Computed values

Formula & Space group & System & Theory & Remark & Result & experiment \\
\hline
CaRh4As3 & P4/mmm & - & r2SCAN meta-GGA & - & average DOS within approximately ±0.4 eV of the Fermi level 0.434 states/eV per atom & - \\
α-rubidium telluride & Pnma, orthorhombic & (010) surface plane, thickness t = 11.0 Å & HISS & - & calculated bandgap energy 2.42 eV & bulk Rb2Te (phase not stated): band gap 3.3 eV \\
AgP₃O₈ & C2/m, monoclinic & Ag-site Cd, sublattice concentration 1/4 & HSE06 hybrid DFT & - & ΔE_sub 0.54 eV & - \\
zinc bromide (ZnBr₂) & I4̄2d, tetragonal & Zn-site Hg, sublattice concentration 1/10 & DFT-LDA & doubtful: it includes the strain energy of another functional's geometry & ΔE_sub 1.37 eV & - \\
MoPt₂ & Cmcm, orthorhombic & neutral O in an interstitial position, Pt-rich environment, 36 atoms per supercell & r2SCAN meta-GGA & - & defect formation energy 1.31 eV & - \\
Sr₃PtAlIn₂Sn₂ & Amm2, orthorhombic & - & r2SCAN meta-GGA & - & ρ_calc 6.525 g/cm^3; mean nearest-neighbor separation 2.992 Å; length of lattice vector a 4.685 Å; lattice parameter b 13.55 Å; c-axis lattice parameter 7.633 Å; mean interatomic distance between indium and its 6 nearest neighbouring atoms 3.042 Å & - \\
CsCuSe & Cmcm, orthorhombic & neutral native Cs interstitial, calculated in a cell of 36 atoms & r2SCAN meta-GGA & - & maximum host-atom displacement Δr_max 0.648 Å & - \\
Si₃GeSn₂ & P3m1, trigonal & Sn-site P (site 1 of 4), sublattice concentration 1/12 & DFT-LDA & - & average DOS within approximately ±0.4 eV of the Fermi level 0.185 states/eV per atom & - \\